Calculated properties

| crystal | space group | case | functional | dNN(Cu–Si) at q = 0 [Å] | Cu displacement from the ideal lattice site, charge state 0 [Å] | dNN(Cu–Si) at q = -1 [Å] | Cu displacement from the ideal lattice site, charge state -1 [Å] | dNN(Cu–Si) at q = -2 [Å] | Cu displacement from the ideal lattice site, charge state -2 [Å] |
|---|---|---|---|---|---|---|---|---|---|
| 4H-SiC | P63mc | Cu on C's site, on the 2a site with 4 Si neighbours at a mean 1.89 Å | DD-RSH-CAM | 2.13 | 0.02 | 2.08 | 0.31 | 2.06 | 0.06 |